First-principles data

CsKAgSb in P21/m | PBEsol | mean atomic volume 36.4 Å^3/atom
Au$_{2}$Ag in Immm, No. 71 | EAM (force field) | mean atomic volume 16.8 Å^3/atom
B$_{4}$AsP$_{3}$ in Cm, No. 8 | HSE06 | mean atomic volume 12.1 Å^3/atom
Pd$_{4}$Se$_{3}$S$_{5}$ in P3m1, No. 156 | rVV10 | mean atomic volume 19.3 Å^3/atom